Computed values

NiY$_{3}$ in Pnma, #62, (001) facet, slab thickness = 9.4 Å / DFT (r2SCAN) / work function φ 3.39 eV
CoPtPdNi in I-4m2, (100) surface, 7.5 Å film / vdW-DF-cx / work function φ 5.03 eV